Formula & Case & Theory & Remark & Principal ¹⁹⁹Hg hyperfine coupling smallest in magnitude [MHz] & Hg-199 hyperfine principal value with the intermediate modulus [MHz] & Largest principal ¹⁹⁹Hg hyperfine interaction constant by absolute value [MHz] \\
\hline
4H-SiC & Hg at the Si position, 4H polytype, charge +1, spin 3/2, on the hexagonal site of Si, about C3v symmetry, nucleus: Hg with 4 C at 2.18 to 2.19 Å, part of the defect, 2.18 Å from the atom with the most spin & DFT-HSE06 & the isotropic part lacks core polarization & -1128 & -1131 & -1131 \\